Simulation summary

Within r2SCAN+U, Ca2CuO2F2 (I4/mmm) is found to have a magnetic moment of 0.00 μB/atom. ZrV4B2 (Cmmm) was studied in r2SCAN, where its magnetic moment equals 0.00 μB/atom. Zr5PdZn4 (P4/mmm) was studied in r2SCAN, where its magnetic moment equals 0.08 μB/atom. Within r2SCAN, Mn4Pd15Bi (P4/mmm) is found to have a magnetic moment of 0.00 μB/atom.